Computed values

crystal & symmetry & theory & formation energy [eV per atom] \\
\hline
KF4 & P4/mbm & DFT-r2SCAN & -1.19 \\
C$_{11}$H$_{12}$ClN$_3$S$_2$ & P$\bar{1}$ & r2SCAN+rVV10 & -0.10 \\
CoPt$_2$Cu & Cmmm & DFT-r2SCAN & -0.14 \\
C$_9$H$_9$NO$_3$ & P$\bar{1}$ & r2SCAN+rVV10 & -0.13 \\
Hf$_2$Co$_3$Zn & R$\bar{3}$m & DFT-r2SCAN & -0.24 \\
MgZn8 & I4/mmm & DFT-r2SCAN & 0.01 \\
V$_7$B$_4$C$_4$ & Immm & DFT-r2SCAN & -0.71 \\
YHfGa$_3$ & Cmcm & DFT-r2SCAN & -0.66 \\
Cs$_4$LiMn$_3$Br$_{12}$ & Im$\bar{3}$m & r2SCAN+U+rVV10 & -1.60 \\
AgPd$_4$O$_8$ & R$\bar{3}$m & DFT-r2SCAN & -0.39 \\
Zr$_5$SiSb$_2$ & I4/mcm & DFT-r2SCAN & -0.86 \\
TlMgPS$_4$ & P2$_1$/m & DFT-r2SCAN & -0.76 \\
Ta$_5$Ni & C2/m & DFT-r2SCAN & -0.02 \\
Hf2Ti4Ga3N3 & C2/c & DFT-r2SCAN & -1.30 \\
LaPtGe & P$\bar{6}$m2 & DFT-r2SCAN & -1.18 \\
Cu2CdB2O6 & P21/c & r2SCAN+U & -1.77 \\